## Sc₃CoC₄ in Immm, no. 71, uniaxial [100] strain of -3%, laterally clamped
LDA results
DOS near E_F (about ±0.2 eV): 0.384 states/eV per atom
strain energy: 10.27 meV per atom
uniaxial stress (tension positive): -10.61 GPa

## Mn3RhN in Pm-3m
r²SCAN results
remark: doubtful
DOS near E_F (about ±0.2 eV): 1.267 states/eV per atom

## TiNbMo₂ in P2/m, no. 10
PBEsol results
DOS near E_F (about ±0.2 eV): 1.133 states/eV per atom
average Fermi velocity: 3.955 10⁵ m/s
direction-averaged Drude plasma frequency: 6.718 eV
direction-averaged ρλ: 5.868 10⁻¹⁶ Ω m²

## FeNbAs₂Cl₂ in P6̄m2, no. 187
PBE+D3(BJ) results
DOS near E_F (about ±0.2 eV): 0.569 states/eV per atom
spin polarization around the Fermi energy: 22.71 %
maximum spin magnetic moment on a single atom: 0.291 μ_B

## Sr₂CdOsO₆ in Fm3̄m, no. 225
PBE results
DOS near E_F (about ±0.2 eV): 0.396 states/eV per atom
spin polarization around the Fermi energy: 98.66 %
maximum spin magnetic moment on a single atom: 1.273 μ_B

## ReMoSSe₃ in P3m1, no. 156
rev-vdW-DF2 results
DOS near E_F (about ±0.2 eV): 0.498 states/eV per atom

## Co2AgAl in P-6m2
LDA results
DOS near E_F (about ±0.2 eV): 1.174 states/eV per atom
average Fermi velocity: 2.305 10⁵ m/s
spin polarization around the Fermi energy: -50.77 %
maximum spin magnetic moment on a single atom: 0.886 μ_B

## TiNbN₂ in P6̄m2, no. 187, uniaxial [0001] strain of +2%
PBEsol results
DOS near E_F (about ±0.2 eV): 0.434 states/eV per atom
average Fermi velocity: 3.716 10⁵ m/s
strain energy: 7.105 meV per atom
uniaxial stress (tension positive): 11.68 GPa